First-principles data

Formula & System & Method & Remark & Transition level above valence band of monolayer WSe2 (+2/+1) [eV] \\
\hline
O vacancy in the near-interface region of amorphous HfO$_{2}$ on a single WSe$_{2}$ layer & 3.5 Å into the amorphous HfO2 from interface 2, at a site bonded to 4 Hf & r²SCAN+rVV10 & one site in one model; one charge is only metastable; not converged with the cell's size; a lower structure may be missing; the same calculation in HSE06 missed its lab check & 2.10 \\